First-principles data

As, sheet; DFT (PBEsol); average two-dimensional elastic modulus E$_{2D}$ 35.07 N/m
LaYGa2O6 (P4/mmm), at 9 GPa; DFT (PBEsol); relative volume change -4.073 %
trigonal AsGa$_3$N$_4$ (P3m1); PET-OMat-S+D3(BJ) (machine-learned potential); mean atomic volume 13 Å³/atom
monoclinic Sn$_3$Ge$_2$Si (Cm); GFN1-xTB (tight binding); lowest optical phonon frequency at Γ (imaginary shown as negative) 21.99 1/cm
orthorhombic Ga$_3$P$_2$As (Imm2); DFT (PBEsol); polycrystalline shear modulus in the Voigt-Reuss-Hill approximation 49.68 GPa; VRH Young's modulus 123.3 GPa; polycrystalline Poisson's ratio ν (Hill average) 0.241; Vickers hardness (empirical model) 7.502 GPa; polycrystalline longitudinal sound velocity 5.641 km/s
monoclinic W$_3$MoGe$_2$Si$_6$ (C2/m), -1% biaxial strain in the (100) plane; DFT (r2SCAN); cell parameter a 8.556 angstrom; b 3.207 angstrom; lattice constant c 12.41 angstrom; density 9.782 g/cm3; nearest-neighbor distance averaged over all atoms 2.591 angstrom; min. Si–1NN distance 2.580 angstrom
orthorhombic cobalt metal (Co) (Fmmm); LDA (VWN) (remark: not the ground state); DOS within ~0.4 eV of E$_F$ 2.245 states/eV per atom; max. atomic spin moment m$_s$ 1.378 Bohr magnetons [expt.: Co (phase not stated): ordered moment = 1.71 μB (for Co, spin moment, 3d plus 4s, neutron diffraction)]
tetragonal HfZrCN (P4/mmm); MS2; DOS within ~0.2 eV of E$_F$ 0.225 states/eV per atom; avg. Fermi velocity v$_F$ 8.899 10⁵ m/s
hexagonal Al$_2$NP (P$\bar{6}$m2); rev-vdW-DF2; CBM effective mass 0.15 mₑ
trigonal Cd$_2$AsI (P3m1); DFT (PBE); E$_{form}$ -0.3 eV/atom
orthorhombic OsCoNiSi$_6$ (Imm2); DFT (LDA); mean atomic volume 13 Å³/atom
monoclinic CoNi$_2$B$_3$ (C2/m); MACE-MPA-0 (machine-learned potential); polycrystalline shear modulus in the Voigt-Reuss-Hill approximation 111.9 GPa; VRH Young's modulus 293.2 GPa; relative energy E$_{rel}$ (reference: Amm2 ordering) -3.286 meV atom⁻¹